DFT results

With PBEsol on HSE06 geometries, we obtain for a gallium–germanium defect pair (Ga_{Zr}–Ge_{Zr}) in baddeleyite (ZrO2) (charge 0, spin 1/2, about C1 symmetry, nucleus: Zr with 7 O at 2.09 to 2.25 Å, 3.36 Å from the atom with the most spin) (remark: a lower, rearranged state exists) an e²qQ/h (⁹¹Zr) of -23.7 MHz and a N↑ − N↓ in the atom's Voronoi cell of -0.003 electrons.